Calculated properties

amorphous InGaZnO4 surface with OH at an areal density of 6.9 nm⁻², surface Ga atom (bonded to 4 O, and to O of the adsorbate; 2.7 Å below the adsorbate-free surface's top heavy atom) beside the adsorbed product of the step O-MoO2Cl* + H2O → O-MoO2(OH)* + HCl (earlier: MoO2Cl2 binds at O-H and loses Cl as HCl), coverage 0.86 per nm²; r²SCAN ΔSCF on r²SCAN+rVV10 geometries (remark: its lab check passed, but had no case like this; one small patch, and a learned potential made the glass; the surface is metastable, as it has a lower form; the product may have lower forms); core-level Ga 2p3/2 binding-energy shift (relative to the substrate's own line): 0.41 eV; initial-state part of the Ga 2p3/2 shift (relative to the substrate's own line): 0.12 eV; final-state (screening) part of the Ga 2p3/2 shift (relative to the substrate's own line): 0.29 eV
amorphous SiO2 surface with OH at an areal density of 4.1 nm⁻², Ga atom (in a molecule with no bond to the surface; bonded to 3 C) of intact adsorbed GaMe3, coverage 0.69 per nm²; r²SCAN ΔSCF on r²SCAN+rVV10 geometries (remark: not checked against measurements; one small patch, and a learned potential made the glass; the surface is metastable, as it has a lower form); core-level Ga 2p3/2 binding-energy shift (relative to Ga bonded to 3 C in gaseous GaMe3): -0.91 eV; initial-state part of the Ga 2p3/2 shift (relative to Ga bonded to 3 C in gaseous GaMe3): -0.14 eV; final-state (screening) part of the Ga 2p3/2 shift (relative to Ga bonded to 3 C in gaseous GaMe3): -0.77 eV
GaN(0001), with H on three in four of the top Ga atoms, surface Ga atom (bonded to 3 N; 0.5 Å below the surface's top heavy atom; one of 3 alike); r²SCAN ΔSCF on r²SCAN+rVV10 geometries (remark: its lab check passed, but had no case like this; the slab has an unscreened polarization field; the slab's own field lowers the top's lines by roughly 0.2 eV against the substrate's); core-level Ga 2p3/2 binding-energy shift (relative to the substrate's own line): 0.66 eV; initial-state part of the Ga 2p3/2 shift (relative to the substrate's own line): 0.61 eV
bare (010) face of beta-Ga2O3, surface Ga atom (bonded to 3 O, and to O of the adsorbate; 0.1 Å below the adsorbate-free surface's top heavy atom) beside reacted hexafluoroacetylacetone (enol) (split into C5HF6O2 (on Ga and O) and H (on O)), coverage 0.73 per nm²; HSE06 ΔSCF on r²SCAN+rVV10 geometries (remark: its lab check passed, but had no case like this; the surface is metastable, as it has a lower form; other products may be lower); core-level Ga 2p3/2 binding-energy shift (relative to the substrate's own line): 0.32 eV